DFT results

We ran r2SCAN on ZrZnGa2 [P4/mmm] (at 1.5 GPa) and found that its density of states within about 0.2 eV of the Fermi energy is 0.217 states/eV per atom and its Fermi velocity averaged over the Fermi surface is 9.898 10⁵ m/s.